First-principles data

Calculations on interstitial H near the a-SiO$_{2}$/a-InGaZnO$_{4}$ interface (model 2) (0.8 Å inside a-InGaZnO$_{4}$ from interface 2, coordinated by 1 O (q = +1) or by 1 Ga and 1 In (q = -1)) with hybrid DFT (HSE06) (remark: one site in one model; one charge is only metastable; the glass itself may hold the carrier; its depth differs with its charge; this method missed its lab check) yield a (+1/-1) charge transition level above the VBM of amorphous InGaZnO$_{4}$ of 3.51 eV, a trap level (+1/-1) below E$_{C}$ of a-InGaZnO$_{4}$ of -0.89 eV, a (+1/-1) charge transition level above the VBM of amorphous SiO$_{2}$ of 4.24 eV and a trap level (+1/-1) below E$_{C}$ of a-SiO$_{2}$ of 3.23 eV.
With DFT (r2SCAN), we obtain for a Ga vacancy plus added H near the amorphous Al$_{2}$O$_{3}$/amorphous InGaZnO$_{4}$ interface (2.2 Å into the a-InGaZnO$_{4}$ from interface 1) (remark: one site in one model; a metastable level in HSE06; the glass itself may hold the carrier; the passivant doesn't stay bonded at the defect; includes a wider rearrangement of the stack; its depth differs with its charge; the same calculation in HSE06 missed its lab check) a (+2/+1) charge transition level above the VBM of amorphous InGaZnO$_{4}$ of 0.78 eV and a (+1/0) charge transition level above the VBM of amorphous InGaZnO$_{4}$ of 0.40 eV.